DFT results

compound; system; theory; remark; result
Ru/Rh(110) (single adatom); -; DFT-PBEsol; "the same calculation in r2SCAN+rVV10 missed its lab check on barriers; functionals disagree on its spin"; "adatom migration barrier for hopping in the most favourable direction 0.539 eV; hopping diffusion barrier along the second easiest direction 1.778 eV; E_exch, barrier for swapping with a top-layer atom 0.709 eV"
unsupported (100) nanosheet of 9 cation layers taken from cubic rock-salt GaN (Fm-3m); zero adsorbate coverage; r²SCAN+rVV10; "not checked against measurements; the k-mesh can miss a band edge"; "two-surface average ionization energy (IE) 4.82 eV; electron affinity averaged over both surfaces 4.31 eV; calculated electronic band gap (counting any surface states) 0.5 eV"